{"formula": "Tl4NiF7", "sg": "F-43m, No. 216", "xc": "r2SCAN", "calculated Eg sampled on the k-grid (possibly larger than the full-zone gap, set to 0 when less than 0.1 eV) [eV]": 0.00}
{"formula": "BaSrNiO3", "sg": "C2/c, No. 15", "xc": "PBE+U", "calculated Eg sampled on the k-grid (possibly larger than the full-zone gap, set to 0 when less than 0.1 eV) [eV]": 2.82}
{"formula": "LiMnOF3", "sg": "P21, No. 4", "xc": "r2SCAN", "calculated Eg sampled on the k-grid (possibly larger than the full-zone gap, set to 0 when less than 0.1 eV) [eV]": 1.36}
{"formula": "Li2FeSi2O6", "sg": "C2/c, No. 15", "xc": "r2SCAN", "calculated Eg sampled on the k-grid (possibly larger than the full-zone gap, set to 0 when less than 0.1 eV) [eV]": 0.94}